amorphous Sc0.7Si0.3O1.41N0.16 on Ge was studied in DFT-r2SCAN (remark: a learned potential made the glass; this method failed its lab check), where its dielectric film density equals 3.335 g/cm^3 and its relative permittivity of the insulating film at optical frequencies equals 3.757. amorphous Ti0.7Si0.3O2 on InAlAs2 was studied in DFT-r2SCAN (remark: a learned potential made the glass; this method failed its lab check), where its dielectric film density equals 2.544 g/cm^3 and its relative permittivity of the insulating film at optical frequencies equals 3.260. a Si$_{0.1}$Ti$_{0.9}$O$_2$ gate dielectric on 1L-WSe$_2$ was studied in DFT-r2SCAN (remark: a learned potential made the glass; this method failed its lab check), where its dielectric film density equals 2.977 g/cm^3 and its relative permittivity of the insulating film at optical frequencies equals 4.015. an Al$_{0.9}$Ca$_{0.1}$O$_{1.45}$ gate dielectric on 4H-SiC was studied in DFT-r2SCAN (remark: a learned potential made the glass), where its dielectric film density equals 2.934 g/cm^3 and its relative permittivity of the insulating film at optical frequencies equals 2.705. a TiO$_2$ gate dielectric on Si$_3$Ge was studied in DFT-r2SCAN (remark: a learned potential made the glass; this method failed its lab check), where its dielectric film density equals 3.211 g/cm^3 and its relative permittivity of the insulating film at optical frequencies equals 4.547. a Sc$_{0.7}$Nb$_{0.3}$O$_{1.8}$ gate dielectric on Si was studied in DFT-r2SCAN (remark: a learned potential made the glass; this method failed its lab check), where its dielectric film density equals 4.023 g/cm^3 and its relative permittivity of the insulating film at optical frequencies equals 4.321. amorphous Al0.8Sc0.2O1.5 on 4H-SiC was studied in DFT-r2SCAN (remark: a learned potential made the glass), where its dielectric film density equals 3.161 g/cm^3 and its relative permittivity of the insulating film at optical frequencies equals 3.013. Within DFT-r2SCAN, amorphous Nb0.7La0.3O2.2 on AlGaAs2 (remark: a learned potential made the glass; this method failed its lab check) is found to have a dielectric film density of 4.814 g/cm^3 and a relative permittivity of the insulating film at optical frequencies of 4.197. an Al$_{0.8}$Si$_{0.2}$O$_{0.36}$N$_{0.83}$ gate dielectric on GaN was studied in DFT-r2SCAN (remark: a learned potential made the glass), where its dielectric film density equals 3.029 g/cm^3 and its relative permittivity of the insulating film at optical frequencies equals 3.804. amorphous Al0.9Sm0.1O1.5 on GaN was studied in DFT-r2SCAN (remark: a learned potential made the glass), where its dielectric film density equals 3.564 g/cm^3 and its relative permittivity of the insulating film at optical frequencies equals 2.838. amorphous Sc2O3 on InSb was studied in DFT-r2SCAN (remark: a learned potential made the glass; this method failed its lab check), where its dielectric film density equals 3.718 g/cm^3 and its relative permittivity of the insulating film at optical frequencies equals 4.258. Within DFT-r2SCAN, an Al$_{0.7}$Si$_{0.3}$O$_{1.65}$ gate dielectric on 4H-SiC (remark: a learned potential made the glass) is found to have a dielectric film density of 2.523 g/cm^3 and a relative permittivity of the insulating film at optical frequencies of 2.377.